1. PdNb2SeS5, atomically thin sheet: PBE mean nearest-neighbour distance 2.431 Å, thickness t measured between outermost atomic centres 3.855 Å, lattice parameter a 3.300 Å, unit-cell parameter b 18.33 Å, avg. distance from S to its 3 NNs 2.488 Å, avg. distance from Se to its 3 NNs 2.575 Å